First-principles data

Crystal; Case; Functional; Remark; l = 0 component of the spin population in the atom's PAW augmentation sphere [electrons]; n_p↑ − n_p↓ within the atomic PAW sphere [electrons]
low-density amorphous InGaZnO₄ (4.75 g/cm³); "O atom (neighbours Ga at 1.84 Å (which has 3 O), Zn at 1.92 Å (4 O), In at 2.08 Å (5 O); 2.85 Å from the defect) at an O vacancy (charge +1; the missing O was bonded to 2 In and 1 Ga; nearest metals In at 1.8 Å, Ga at 2.0 Å, Zn at 3.0 Å, In at 3.1 Å and Ga at 3.4 Å)"; r²SCAN; "a learned potential made the glass; this form is never the stable one in HSE06"; 0.004; 0.060